Calculated properties

- Ag1 Nb1 Se3 (Cmcm, #63): DFT (PBEsol) θD from the mean sound velocity 257.1 K
- (001)-oriented Ba1 Bi1 Y1 surface (I4/mmm, #139), 9.1 Å film: MVS calculated VBM–CBM gap 0.00 eV
- W3MoS4Se2Te2 (P3m1), neutral Mo vacancy, 48-atom cell: PBE0 (remark: doubtful: the moment doesn't fit the electron count, so bands are partly filled on this k-mesh) total spin magnetic moment of the cell 1.5 μ_B, largest atomic spin magnetic moment 0.215 μ_B
- Se6 Ta1 Te2 W3 (Pmm2, #25): r2SCAN meta-GGA (remark: doubtful: it includes the strain energy of another functional's geometry) E_f -0.53 eV/atom
- Br1 Ca1 I2 Rb1 (P2_1/m, #11), S(Br), 1 in 6: HSE06 hybrid DFT calculated width of the largest electronic gap close to EF 2.643 eV, calculated energy separation between the highest filled and lowest empty states 1.887 eV, total spin magnetic moment of the cell 1 μ_B
- Nb1 S8 Sn3 (P3m1, #156), I(S) (site 3 of 8), 1 in 24: r²SCAN+D3(BJ) electronic density of states near the Fermi level (within about 0.4 eV) 0.284 states/eV per atom
- I4 K2 Te1 (I4/mmm, #139): TM hole effective mass mh* harmonically averaged over directions 2.375 m_0
- In1 N1 Ti2 (R3m, #160): DFT (PBEsol) electronic density of states near the Fermi level (within about 0.2 eV) 0.560 states/eV per atom, mean Fermi velocity ⟨vF⟩ 2.732 10⁵ m/s
- (11-20)-oriented ordered InP0.5As0.5 surface (P-6m2, #187), 9.7 Å film: r2SCAN meta-GGA average nearest-neighbour interatomic distance 2.651 Å, geometric slab thickness excluding atomic radii 8.637 Å, separation of the closest pair of atoms 2.566 Å
- InGaNSb (Pmn21), (100) surface, 7.6 Å film: r²SCAN+SOC ionisation energy 4.97 eV
- Ge3 Hf5 (P6_3/mcm, #193), Al(Ge), 1 in 12: r2SCAN meta-GGA unit cell dimension a 7.966 Å, c 5.541 Å, ⟨dNN⟩ (dopant site, 11-fold coordination) 2.917 Å, change in cell volume per atom 0.387 %
- (100)-oriented As1 Ca1 In1 surface (P4/nmm, #129), 12.5 Å film: DFT (PBEsol) (remark: doubtful) electron work function 3.87 eV
- Y3Sc2InN6 (C2/m), La substituting for Y (site 1 of 2), 1 in 9: TASK (remark: doubtful: the cells may differ in a second way, such as a distortion that only some of them made, so their differences needn't come from the stated change) calculated width of the largest electronic gap close to EF 1.606 eV, calculated energy separation between the highest filled and lowest empty states 1.606 eV
- Ag6 Sb1 Sn1 (P-6m2, #187): DFT-LDA electronic density of states near the Fermi level (within about 0.4 eV) 0.292 states/eV per atom
- (110)-oriented Ag1 Pd1 Sc2 surface (Fm-3m, #225), 4.7 Å film: rev-vdW-DF2 electron work function 3.67 eV
- ordered Hf1.5Zr1.5Co2Si3 (Amm2, #38): r²SCAN+rVV10 electronic density of states near the Fermi level (within about 0.4 eV) 0.695 states/eV per atom